Q: What does r²SCAN+rVV10//rev-vdW-DF2 give for SiI2OCH3* decomposition to CH3O* and SiI2* over the Si-terminated (210) facet of HfSi (lattice parameters ordered b < c < a) (remark: the same calculation in rev-vdW-DF2 missed its lab check)?
A: The activation barrier from the adsorbed reactant is 0.78 eV.

Task: estimate the r²SCAN+rVV10 + harmonic transition-state theory on rescaled r²SCAN geometries and vibrations result for I diffusing interstitially in IrSi (Pnma, No. 62) (I on the Si site with that atom kicked out in the ground state, along the fastest diffusion direction, [001], at 1 bar I2, assuming a dilute solution and no compound formation) (remark: not checked against measurements; the lowest interstitial has a host atom off its site, which may take a high barrier to reach; the small cell strains the interstitial, raising its energy; the small cell strains the saddle, raising its energy; one saddle of the network is mostly a move of host atoms, with an assumed prefactor; a lower path may have been missed; reaching this path from the most stable site may cost more).
Answer: log10 of the permeability in atoms/(m s) (100 °C) -101.6, log10 of the permeability in atoms/(m s) (400 °C) -48.7 and log10 of the permeability in atoms/(m s) (800 °C) -24.1

Q: What does r²SCAN give for an In atom (with a share of the trapped electrons; neighbours O at 2.15, 2.18, 2.24 and 2.26 Å; nearest metal Zn at 2.68 Å; 3.42 Å from the defect) at interstitial H (charge -1; as a hydroxyl; nearest metals In at 2.3 Å, Zn at 2.3 Å, Zn at 2.6 Å, In at 2.7 Å and In at 2.8 Å) in amorphous In-Ga-Zn oxide (In:Ga:Zn = 3:1:1) (remark: not checked against measurements; a learned potential made the glass; it may ionize in a larger cell; metals trap two of the electrons, and in HSE06 such forms are almost never as stable as charge +1; without the cell's charged background, about 0.2 eV higher per unit of positive charge; with the core hole its sign may differ)?
A: The initial-state In 1s binding-energy shift (relative to its element's mean in the defect-free film) is 0.24 eV and the initial-state In 1s binding-energy shift (relative to the same atom without the defect) is -0.13 eV.

Task: estimate the HSE06 result for Nb on W's site beside O on Se's site in free-standing monolayer 2H-WSe2 (remark: a lower bound, as the guest's own compounds aren't counted; not checked against measurements).
Answer: formation energy when neutral (W-rich, with Nb from bcc Nb and O from O2 gas) -3.46 eV and formation energy when neutral (Se-rich, with Nb from bcc Nb and O from O2 gas) -4.44 eV

Task: estimate the r²SCAN on HSE06 geometries result for the F_O–V_O complex in hafnon (HfSiO4) (charge 0, spin 1/2, about Cs symmetry, nucleus: O with 1 Si at 1.63 Å and 2 Hf at 2.13 to 2.24 Å, 2.97 Å from the atom with the most spin) (remark: this charge is never the stable one).
Answer: net spin on the atom (in its Voronoi cell) 0.013 electrons

Q: What does rev-vdW-DF2 give for an ordered monolayer of the phosphonic acid C6H7O3P (R-PO(OH)2 → RPO3* + H2, R = phenyl) on bare Ni(111) (4.81 molecules per nm², 2 per cell) (remark: this kind of calculation missed its lab check)?
A: The monolayer thickness (from the uncoated surface's top atom to the molecules', not counting H) is 6.8 Å.

Task: estimate the RPBE result for 2-atom iron cluster on the (111) surface of rhodium (lowest-energy structure found, unreacted with the surface) (remark: the same calculation in r2SCAN+rVV10 missed its lab check).
Answer: binding energy per atom against isolated adatoms (positive if bound) 0.07 eV, energy to detach one atom as an isolated adatom 0.13 eV, energy per atom relative to the bulk metal 0.64 eV and binding energy per atom against free atoms (positive if bound) 3.63 eV

Q: What does LAK on r²SCAN geometries give for an O atom (bonded to 2 Ga and 1 Zn; 2.87 Å from the defect) at interstitial H (charge +1; as a hydroxyl; nearest metals Ga at 2.3 Å, Ga at 2.6 Å, In at 2.8 Å, Zn at 2.9 Å and In at 3.0 Å) in a-InGaZnO4 (cooling rate 3 K/ps) (remark: such values missed their lab check; a learned potential made the glass; includes a lasting rearrangement of the glass; the sign means little, as η is near 1)?
A: The quadrupole coupling C_Q of ¹⁷O is -5.32 MHz.

Task: estimate the optB86b-vdW on r²SCAN geometries result for vacancy-mediated Sn diffusion in NbAl3 (I4/mmm, No. 139) (substitutional on the Al site, paired with V_Al) (remark: the same calculation in r2SCAN missed its lab check).
Answer: activation energy of diffusion at a fixed vacancy concentration 0.52 eV

Q: What does harmonic transition-state theory on optB88-vdW//rev-vdW-DF2 give for the reaction Ru(EtCp)(dmpd)* + O* → Ru(CH3C(CH)CHC(CH2)CH3)(EtCp)* + OH* on Ru(10-15) precovered with 5.9 O per nm² (1.69 nm² cell, dmpd: 2,4-dimethylpentadienyl) (remark: the same calculation in rev-vdW-DF2 missed its lab check on clean surfaces' barriers; the layer rearranges into a higher form than its reference, and a lower one may exist; the barrier may be far too high, as the path may not begin at the reactant's lowest pose; the search may have missed a lower arrangement of the layer; may be too fast, as any rise to the separated fragments isn't counted)?
A: The log10 of the forward rate constant in s⁻¹ (200 °C, per site at unit coverages) is -9.4, the log10 of the forward rate constant in s⁻¹ (300 °C, per site at unit coverages) is -5.6 and the log10 of the forward rate constant in s⁻¹ (400 °C, per site at unit coverages) is -2.8.

Q: What does ωB97M-V/SMD//B3LYP-D4 give for the aqueous reaction of water with the ZrO2 model cluster Zr(OH)F2-OZr(OH)3 that breaks the Zr–O bond (model with 3 extra explicit waters, bond hydrolysis in pure water) (remark: this method missed its lab check; the change with temperature is unreliable; the metal has fewer neighbors than in many solids, so may react far more easily than its film; the metal may hold too few waters; ωB97M-V's barriers on metals are below measured ones; forms with a further bridge, which can be much lower, were left out)?
A: The Gibbs energy barrier at 80 °C (largest rise from the reactants or any minimum reached first) is 54.0 kJ/mol, the log10 of the Eyring rate per bond in s⁻¹ (80 °C, in pure water) is 4.9, the Gibbs energy barrier at 160 °C (largest rise from the reactants or any minimum reached first) is 55.7 kJ/mol and the log10 of the Eyring rate per bond in s⁻¹ (160 °C, in pure water) is 6.2.

Q: What does DD-PBE0 on HSE06 geometries give for the Al_Ti–F_O complex in rutile TiO2 (P42/mnm, No. 136) (charge -1, spin 1/2, about C1 symmetry, nucleus: Al with 5 O at 1.87 to 1.95 Å and 1 F at 1.91 Å, part of the defect, 3.48 Å from the atom with the most spin)?
A: The quadrupole coupling eQVzz/h of ²⁷Al is -4.77 MHz and the net spin on the atom (in its Voronoi cell) is 0.000 electrons.

Q: What does r²SCAN+rVV10 give for Al,Cl-codoped monoclinic Hf0.5Zr0.5O2 (P21/c) with Al on 6.25% of cation sites and Cl on 3.12% of anion sites (σ = 0, single SQS configuration, Hf15Zr15Al2O62Cl2)?
A: The mean Bader charge of Al is 2.59 e, the mean Bader charge of Hf is 2.72 e, the mean Bader charge of Zr is 2.68 e, the mean Bader charge of O is -1.36 e and the mean Bader charge of Cl is -0.76 e.

Task: estimate the HSE06 result for the Mg_Al–Zn_Al complex in wurtzite AlN (P63mc, No. 186) (lowest-energy structure taken separately for each charge) (remark: not checked against measurements).
Answer: relaxation volume (charge 0) 9.1 Å³, slope of the formation energy with tensile biaxial strain in the (001) plane (charge 0) -223 meV/%, slope of the formation energy with tensile strain under uniaxial stress along [100] (charge 0, minimum over orientations) -114 meV/% and slope of the formation energy with tensile strain under uniaxial stress along [100] (charge 0, maximum over orientations) -62 meV/%

Q: What does optB86b-vdW on r²SCAN geometries give for Hf diffusing interstitially in Ta5N6 (P63/mcm, No. 193) (remark: not checked against measurements)?
A: The energy of the true interstitial above the lowest form, where it takes a host atom's site is 0.19 eV.

Q: What does harmonic transition-state theory on rev-vdW-DF2 give for the elementary step cyclo[C(CH2CH3)(SiI2)CHCHCHCH]* → cyclo[C(CH2CH3)(SiI)CHCHCHCH]* + I* on NiSi(010) with mixed Ni/Si termination (lattice setting b < a < c) (remark: this method missed its lab check on barriers)?
A: The log10 of the forward rate constant in s⁻¹ (200 °C) is 9.7, the log10 of the forward rate constant in s⁻¹ (300 °C) is 10.2, the log10 of the forward rate constant in s⁻¹ (400 °C) is 10.5 and the log10 of the backward rate constant in s⁻¹ (300 °C, per site at unit coverages) is 7.1.